Formula & System & Theory & Remark & Result \\
\hline
Hf(NMe2)4 adsorbed on 4H-SiC(000-1), with one H on each top C atom & coverage 1.02 per nm², intact & r²SCAN+rVV10 & - & energy cost of deforming the surface to its adsorbed geometry 0.01 eV; adsorbate preparation energy 0.10 eV; interaction energy between the deformed adsorbate and the deformed surface -0.77 eV; nonlocal dispersion component of E$_{ads}$ -0.66 eV \\
H$_{2}$ adsorbed on single-layer WS$_{2}$ without a substrate & coverage 0.72 per nm², intact & r²SCAN+rVV10 & - & energy cost of deforming the surface to its adsorbed geometry 0.00 eV; adsorbate preparation energy 0.00 eV; interaction energy between the deformed adsorbate and the deformed surface -0.03 eV; nonlocal dispersion component of E$_{ads}$ -0.03 eV; ΔE$_{ZPE}$ on adsorption 0.02 eV; harmonic wavenumber of the highest-frequency adsorbate mode 4407 1/cm \\
atomic N on the bare (001) surface of monoclinic WO$_{3}$ & coverage 0.92 per nm² & r²SCAN+rVV10 & at best metastable, as a reacted form is lower in r2SCAN+rVV10 & energy cost of deforming the surface to its adsorbed geometry 2.28 eV; interaction energy between the deformed adsorbate and the deformed surface -4.07 eV; nonlocal dispersion component of E$_{ads}$ -0.13 eV; ΔE$_{ZPE}$ on adsorption 0.10 eV; harmonic wavenumber of the highest-frequency adsorbate mode 1220 1/cm \\
adsorbed CF$_{2}$ on a hydroxylated α-Al$_{2}$O$_{3}$(0001) slab with 5.1 terminal OH and 5.1 bridging OH per square nanometre & coverage 0.73 per nm², intact & r²SCAN+rVV10 & at best metastable, as a reacted form is lower in r2SCAN+rVV10; a bond of the surface opens & energy cost of deforming the surface to its adsorbed geometry 3.08 eV; adsorbate preparation energy 0.43 eV; interaction energy between the deformed adsorbate and the deformed surface -4.71 eV; nonlocal dispersion component of E$_{ads}$ -0.26 eV; ΔE$_{ZPE}$ on adsorption 0.11 eV; harmonic wavenumber of the highest-frequency adsorbate mode 1192 1/cm \\
adsorption structure of O$_{2}$ on bare, non-hydroxylated β-Si$_{3}$N$_{4}$(10$\bar{1}$0) & coverage 0.76 per nm², intact & r²SCAN+rVV10 & a bond of the surface opens & energy cost of deforming the surface to its adsorbed geometry 1.94 eV; adsorbate preparation energy 1.80 eV; interaction energy between the deformed adsorbate and the deformed surface -8.05 eV; nonlocal dispersion component of E$_{ads}$ -0.07 eV; ΔE$_{ZPE}$ on adsorption 0.07 eV; harmonic wavenumber of the highest-frequency adsorbate mode 929 1/cm \\
AsH3 adsorbed on chlorinated rutile TiO2(110), with 2.6 terminal Cl and 2.6 bridging Cl per nm² & coverage 0.87 per nm², intact & r²SCAN+rVV10 & - & energy cost of deforming the surface to its adsorbed geometry 0.16 eV; adsorbate preparation energy 0.07 eV; interaction energy between the deformed adsorbate and the deformed surface -1.05 eV; nonlocal dispersion component of E$_{ads}$ -0.28 eV; ΔE$_{ZPE}$ on adsorption 0.07 eV; harmonic wavenumber of the highest-frequency adsorbate mode 2293 1/cm \\
octafluorocyclobutane adsorbed on θ-TaN(0001), with a full layer of NH in the places of the next N & coverage 1.12 per nm², intact & r²SCAN+rVV10 & an idealized termination & energy cost of deforming the surface to its adsorbed geometry 0.00 eV; adsorbate preparation energy 0.01 eV; interaction energy between the deformed adsorbate and the deformed surface -0.39 eV; nonlocal dispersion component of E$_{ads}$ -0.32 eV \\
RuO$_{4}$ adsorbate on hydroxylated rutile SnO$_{2}$(110) with surface densities of 4.7 nm⁻² terminal OH and 4.7 nm⁻² bridging OH & coverage 0.78 per nm², intact & r²SCAN+rVV10 & - & energy cost of deforming the surface to its adsorbed geometry 0.02 eV; adsorbate preparation energy 0.01 eV; interaction energy between the deformed adsorbate and the deformed surface -0.52 eV; nonlocal dispersion component of E$_{ads}$ -0.29 eV; ΔE$_{ZPE}$ on adsorption 0.02 eV; harmonic wavenumber of the highest-frequency adsorbate mode 983 1/cm \\
GaMe3 adsorbed on AlN(0001), with OH on three in four of the top Al atoms and H2O on the rest & coverage 1.00 per nm², intact & r²SCAN+rVV10 & the slab has an unscreened polarization field; the surface is metastable, as it has a lower form; a bond of the surface opens & energy cost of deforming the surface to its adsorbed geometry 0.27 eV; adsorbate preparation energy 0.37 eV; interaction energy between the deformed adsorbate and the deformed surface -1.52 eV; nonlocal dispersion component of E$_{ads}$ -0.35 eV \\
Zr(NMe2)4 adsorbed on Si0.5Ge0.5(100)-(2×1), with one Cl on each dimer atom & coverage 0.82 per nm², intact & r²SCAN+rVV10 & the gap nearly closes, so it's sensitive to the cell and method; one random arrangement of the alloy; at best metastable, as a reacted form is lower in r2SCAN+rVV10 & energy cost of deforming the surface to its adsorbed geometry 0.01 eV; adsorbate preparation energy 0.01 eV; interaction energy between the deformed adsorbate and the deformed surface -0.64 eV; nonlocal dispersion component of E$_{ads}$ -0.47 eV \\
Zr(NMe2)4 adsorbed on hydroxylated monoclinic HfO2(001), with 7.6 bridging OH per nm² & coverage 0.95 per nm², intact & r²SCAN+rVV10 & at best metastable, as a reacted form is lower in r2SCAN+rVV10 & energy cost of deforming the surface to its adsorbed geometry 1.53 eV; adsorbate preparation energy 2.56 eV; interaction energy between the deformed adsorbate and the deformed surface -6.52 eV; nonlocal dispersion component of E$_{ads}$ -1.22 eV \\
RuCp2/Pt(111) adsorption system with no coadsorbates & coverage 0.94 per nm², intact & r²SCAN+rVV10 & the program warned about an electronic state; partly dissociated, with a bond stretched by over 18% & energy cost of deforming the surface to its adsorbed geometry 0.30 eV; adsorbate preparation energy 6.56 eV; interaction energy between the deformed adsorbate and the deformed surface -9.10 eV; nonlocal dispersion component of E$_{ads}$ -1.13 eV \\
trimethylgallium molecule adsorbed on the bare (100) surface of NiO & coverage 0.73 per nm², intact & r²SCAN+rVV10 & no Hubbard U & energy cost of deforming the surface to its adsorbed geometry 0.16 eV; adsorbate preparation energy 0.52 eV; interaction energy between the deformed adsorbate and the deformed surface -2.32 eV; nonlocal dispersion component of E$_{ads}$ -0.52 eV \\
SiMe3Cl adsorbed on InP(100)-(2×2), ending in P dimers with one H each & coverage 0.72 per nm², intact & r²SCAN+rVV10 & - & energy cost of deforming the surface to its adsorbed geometry 0.01 eV; adsorbate preparation energy 0.01 eV; interaction energy between the deformed adsorbate and the deformed surface -0.57 eV; nonlocal dispersion component of E$_{ads}$ -0.33 eV \\
SiH2Cl2 adsorbed on diamond(111), with one H on each top C atom & coverage 1.14 per nm², intact & r²SCAN+rVV10 & - & energy cost of deforming the surface to its adsorbed geometry 0.00 eV; adsorbate preparation energy 0.00 eV; interaction energy between the deformed adsorbate and the deformed surface -0.29 eV; nonlocal dispersion component of E$_{ads}$ -0.23 eV; ΔE$_{ZPE}$ on adsorption 0.01 eV; harmonic wavenumber of the highest-frequency adsorbate mode 2275 1/cm \\
CHF3 adsorbed on bare GaN(10-10) & coverage 1.01 per nm², intact & r²SCAN+rVV10 & - & energy cost of deforming the surface to its adsorbed geometry 0.03 eV; adsorbate preparation energy 0.03 eV; interaction energy between the deformed adsorbate and the deformed surface -0.65 eV; nonlocal dispersion component of E$_{ads}$ -0.21 eV; ΔE$_{ZPE}$ on adsorption 0.02 eV; harmonic wavenumber of the highest-frequency adsorbate mode 3127 1/cm \\
SiMe3(NMe2) adsorbed on α-cristobalite SiO2(101) with 4.9 Cl per nm² & coverage 0.61 per nm², intact & r²SCAN+rVV10 & - & energy cost of deforming the surface to its adsorbed geometry 0.01 eV; adsorbate preparation energy 0.01 eV; interaction energy between the deformed adsorbate and the deformed surface -0.43 eV; nonlocal dispersion component of E$_{ads}$ -0.31 eV \\
acetic acid adsorbed on bare GaSb(110) & coverage 0.63 per nm², intact & r²SCAN+rVV10 & - & energy cost of deforming the surface to its adsorbed geometry 0.12 eV; adsorbate preparation energy 0.11 eV; interaction energy between the deformed adsorbate and the deformed surface -1.21 eV; nonlocal dispersion component of E$_{ads}$ -0.23 eV \\
acetylacetone (enol) adsorbed on bare tetragonal SrTiO3(001), SrO-ended & coverage 0.83 per nm², intact & r²SCAN+rVV10 & the real surface's reconstruction is left out; at best metastable, as a reacted form is lower in r2SCAN+rVV10; a bond of the surface opens & energy cost of deforming the surface to its adsorbed geometry 1.14 eV; adsorbate preparation energy 2.48 eV; interaction energy between the deformed adsorbate and the deformed surface -5.52 eV; nonlocal dispersion component of E$_{ads}$ -0.42 eV \\
SiH2(NEt2)2 adsorbed on bare GaAs(110) & coverage 0.55 per nm², intact & r²SCAN+rVV10 & - & energy cost of deforming the surface to its adsorbed geometry 0.50 eV; adsorbate preparation energy 0.45 eV; interaction energy between the deformed adsorbate and the deformed surface -2.00 eV; nonlocal dispersion component of E$_{ads}$ -0.65 eV \\
MoO$_{2}$Cl$_{2}$ adsorbed on zinc-blende ZnS(110), with one H$_{2}$S for each top Zn, a third of them split into SH and H & coverage 0.82 per nm², intact & r²SCAN+rVV10 & - & energy cost of deforming the surface to its adsorbed geometry 0.21 eV; adsorbate preparation energy 0.69 eV; interaction energy between the deformed adsorbate and the deformed surface -1.73 eV; nonlocal dispersion component of E$_{ads}$ -0.34 eV; ΔE$_{ZPE}$ on adsorption 0.02 eV; harmonic wavenumber of the highest-frequency adsorbate mode 1007 1/cm \\
MeOH adsorbed on Ge(110), with one H on each top Ge atom & coverage 0.74 per nm², intact & r²SCAN+rVV10 & - & energy cost of deforming the surface to its adsorbed geometry 0.01 eV; adsorbate preparation energy 0.00 eV; interaction energy between the deformed adsorbate and the deformed surface -0.24 eV; nonlocal dispersion component of E$_{ads}$ -0.11 eV; ΔE$_{ZPE}$ on adsorption 0.02 eV; harmonic wavenumber of the highest-frequency adsorbate mode 3786 1/cm \\
BCl$_{3}$ on the clean (001) surface of tetragonal β-Mo$_{2}$N-type W$_{2}$N & coverage 0.68 per nm², intact & r²SCAN+rVV10 & the surface is metastable, as it has a lower form & energy cost of deforming the surface to its adsorbed geometry 0.26 eV; adsorbate preparation energy 3.15 eV; interaction energy between the deformed adsorbate and the deformed surface -6.37 eV; nonlocal dispersion component of E$_{ads}$ -0.48 eV; ΔE$_{ZPE}$ on adsorption -0.01 eV; harmonic wavenumber of the highest-frequency adsorbate mode 769 1/cm \\
RuCp2 adsorbed on bare Ni(111) & coverage 1.20 per nm², intact & r²SCAN+rVV10 & partly dissociated, with a bond stretched by over 18%; at best metastable, as a reacted form is lower in r2SCAN+rVV10 & energy cost of deforming the surface to its adsorbed geometry 0.23 eV; adsorbate preparation energy 6.10 eV; interaction energy between the deformed adsorbate and the deformed surface -7.55 eV; nonlocal dispersion component of E$_{ads}$ -1.07 eV \\
SiMe3(NMe2) adsorbed on bare ZrN(100) & coverage 0.73 per nm², intact & r²SCAN+rVV10 & - & energy cost of deforming the surface to its adsorbed geometry 0.06 eV; adsorbate preparation energy 0.30 eV; interaction energy between the deformed adsorbate and the deformed surface -1.74 eV; nonlocal dispersion component of E$_{ads}$ -0.67 eV \\
aniline adsorbed on Si(100)-(2×1), with one Br on each dimer atom & coverage 0.85 per nm², intact & r²SCAN+rVV10 & - & energy cost of deforming the surface to its adsorbed geometry 0.01 eV; adsorbate preparation energy 0.01 eV; interaction energy between the deformed adsorbate and the deformed surface -0.49 eV; nonlocal dispersion component of E$_{ads}$ -0.27 eV \\
HI adsorbate on a bare m-ZrO$_{2}$($\bar{1}$11) slab & coverage 0.75 per nm², intact & r²SCAN+rVV10 & at best metastable, as a reacted form is lower in r2SCAN+rVV10 & energy cost of deforming the surface to its adsorbed geometry 0.06 eV; adsorbate preparation energy 0.00 eV; interaction energy between the deformed adsorbate and the deformed surface -0.59 eV; nonlocal dispersion component of E$_{ads}$ -0.21 eV; ΔE$_{ZPE}$ on adsorption 0.04 eV; harmonic wavenumber of the highest-frequency adsorbate mode 2260 1/cm \\
MeOH adsorbed on TiN(111), with a full layer of F in the places of the next N & coverage 1.08 per nm², intact & r²SCAN+rVV10 & an idealized termination & energy cost of deforming the surface to its adsorbed geometry 0.03 eV; adsorbate preparation energy 0.00 eV; interaction energy between the deformed adsorbate and the deformed surface -0.27 eV; nonlocal dispersion component of E$_{ads}$ -0.16 eV; ΔE$_{ZPE}$ on adsorption 0.03 eV; harmonic wavenumber of the highest-frequency adsorbate mode 3817 1/cm \\
MoF$_{6}$(ads) on clean Ta(110) & coverage 0.81 per nm², intact & r²SCAN+rVV10 & partly dissociated, with a bond stretched by over 18%; at best metastable, as a reacted form is lower in r2SCAN+rVV10 & energy cost of deforming the surface to its adsorbed geometry 0.38 eV; adsorbate preparation energy 3.78 eV; interaction energy between the deformed adsorbate and the deformed surface -8.44 eV; nonlocal dispersion component of E$_{ads}$ -0.38 eV \\
RuCp2/Ir(111) adsorption system with no coadsorbates & coverage 0.98 per nm², intact & r²SCAN+rVV10 & partly dissociated, with a bond stretched by over 18%; at best metastable, as a reacted form is lower in r2SCAN+rVV10 & energy cost of deforming the surface to its adsorbed geometry 0.51 eV; adsorbate preparation energy 6.89 eV \\
W(CO)$_{6}$ on fluorinated β-phase Ga$_{2}$O$_{3}$(010) with terminal and bridging F densities of 2.9 and 8.7 nm⁻² & coverage 0.73 per nm², intact & r²SCAN+rVV10 & the surface is metastable, as it has a lower form & energy cost of deforming the surface to its adsorbed geometry 0.11 eV; adsorbate preparation energy 0.09 eV; interaction energy between the deformed adsorbate and the deformed surface -1.30 eV; nonlocal dispersion component of E$_{ads}$ -0.54 eV \\